Crystal  Space group  Case  Method  Remark  Result
the aqueous equilibrium [Ba(H2O)9]²⁺ + H2PO4⁻ ⇌ [Ba(H2PO4)(H2O)7]⁺ + 2 H2O  -  ligand, in any protonation state: phosphate  PBE0-D3(BJ)/SMD//B3LYP-D4 with 12 explicit outer waters  the same calculation in ωB97M-V/SMD missed its lab check; the method's mean absolute error on like measurements is 3.3 log units  log₁₀ K$_{bind}$ (25 °C) -1.1
interstitial H near the interface of HfSiO4 on Si(001)  -  0.1 Å into the Si from interface 1, the upper (001) face of Si against HfSiO4, bonded to 1 O at charge +1, bonded to 1 Si at charge -1  HSE06  one site in one model; a metastable level; its rebonding leaves an atom further out short of a bond; its depth differs with its charge; this method missed its lab check  ε(0/-1) − E$_{VBM}$, Si 0.15 eV; depth of the (0/-1) transition level below the Si conduction band edge 0.98 eV; trap energy E$_{T}$ − E$_{V}$ for the 0/-1 transition, with respect to the a-HfSiO$_{4}$ valence band 2.91 eV; separation between the amorphous HfSiO$_{4}$ conduction-band edge and the 0/-1 trap level, E$_{C}$ − E$_{t}$ 2.99 eV
amorphous In-Ga-Zn oxide (In:Ga:Zn = 4:1:1)  -  O atom (bonded to 3 In and 1 Zn at 2.05 to 2.32 Å), defect-free, quenched sample 7  r²SCAN with semicore states  such values missed their lab check; a learned potential made the glass  NQCC C_Q for ¹⁷O -1.57 MHz
CHCHO(ads) → C$_{2}$H$_{2}$(ads) + O(ads) on the Ir(100) surface  -  -  harmonic transition-state theory on optB88-vdW//rev-vdW-DF2  the same calculation in rev-vdW-DF2 missed its lab check on barriers  log10 of the forward rate constant in s⁻¹ at 200 °C 3.7; log10 of the forward rate constant in s⁻¹ at 300 °C 5.4; log10 of the forward rate constant in s⁻¹ at 400 °C 6.5; log10 of the reverse rate constant in s⁻¹ at 300 °C, per site at unit coverages 1.1
gas-phase reaction Hf(MeCp)2(CH3)2 + Si(OH)(CH3)(OSiH3)2 → Hf(OSi(CH3)(OSiH3)2)(MeCp)2(CH3) + CH4  -  second reactant: a molecular model of a silanol beside a methyl; surface modeled: a low-k organosilicate  transition-state theory with Eckart tunneling on ωB97M-V//ωB97X-D3(BJ)  not checked against measurements; overstated, as the saddle lies below the reactants  decadic logarithm of the fraction of reactive collisions in the infinite-pressure limit at 100 °C -9.1; decadic logarithm of the fraction of reactive collisions in the infinite-pressure limit at 200 °C -9.1; decadic logarithm of the fraction of reactive collisions in the infinite-pressure limit at 300 °C -9.1; decadic logarithm of the fraction of reactive collisions in the infinite-pressure limit at 400 °C -9.1
RuSi  Pm$\bar{3}$m  rhodium diffusing by the vacancy mechanism, on the Si sublattice, in a pair with one Si vacancy  PBEsol on r²SCAN geometries  not checked against measurements; an upper bound; activation energies built on it missed their lab check  migration energy for three-dimensional diffusion 2.11 eV; highest transition-state energy among the impurity hops, referenced to the ground-state impurity–vacancy complex 1.86 eV
Ti5Si3  P63/mcm  K migration by the vacancy mechanism, on Ti's site, paired with a vacancy of Ti  optB86b-vdW on r²SCAN geometries  not checked against measurements  E$_{b}$(solute–vacancy), with E$_{b}$ > 0 for attraction 0.48 eV
β-Si3N4(0001) with 6.0 NH2 and 6.0 NH per nm²  -  N atom (in Cl4H3N2Si2; bonded to 2 H and N; donating an H bond to N) of the adsorbed product of the step N-Si(SiCl3)Cl2* + N2H4 → N-Si(SiCl3)Cl(NHNH2)* + HCl (earlier: Si2Cl6 binds at N-H and loses Cl as HCl; SiCl3 = trichlorosilyl), coverage 0.67 per nm²  r²SCAN ΔSCF on r²SCAN+rVV10 geometries  its lab check passed, but had no case like this; the product may have lower forms  N 1s core ionization energy (relative to the vacuum level of the surface with no adsorbate, calibrated using one experimental peak) 404.30 eV; N 1s BE shift from the substrate signal 3.88 eV; N 1s XPS shift due to initial-state effects, measured from the substrate's own peak 2.57 eV; ΔBE_final(N 1s) vs. substrate peak 1.31 eV
HfO2  Pca21  Si on Hf's site next to Si on Hf's site, charge +1, spin 1/2, about C1 symmetry, nucleus: Hf with 7 O at 2.09 to 2.26 Å, 3.71 Å from the atom with the most spin  PBEsol on HSE06 geometries  a lower, rearranged state exists; the electron may be partly the host's own; the isotropic part lacks core polarization  Hf-177 isotropic HFCC -4.69 MHz; dipolar ¹⁷⁷Hf hyperfine coupling constant T (A∥ = a$_{iso}$ + 2T) 0.20 MHz
Ga dangling bond (backed by two As and one O) with Mg in place of the Ga near the interface of Al2O3 on cation-terminated In0.5Ga0.5As(001)  -  bottom cation-terminated (001) In$_{0.5}$Ga$_{0.5}$As/Al$_{2}$O$_{3}$ interface #2, site 0.3 Å into In$_{0.5}$Ga$_{0.5}$As  HISS  one site in one model; the defect moves or rebonds away from this site; a hybrid's energy for a metal is a doubtful reference; not checked against measurements  passivation reaction energy (negative if exothermic) exchanging atoms with hcp Mg and α-Ga (Fermi level at mid-gap of In0.5Ga0.5As) -1.50 eV
Mo impurity in the Σ27 (115)/[1$\bar{1}$0] symmetrical tilt grain boundary of fcc Cu  -  Γ = 1/1.00 atoms/nm²  RPBE  the same calculation in r2SCAN missed its lab check  impurity segregation energy from substitutional solution in bulk copper, energetically most favourable site (negative if bound) -0.30 eV
Se/1H-WS$_{2}$ (one Se atom, pristine free-standing monolayer)  -  at the landing position  r²SCAN+rVV10  -  ω$_{max}$ of the guest (harmonic, fixed sheet) 250 1/cm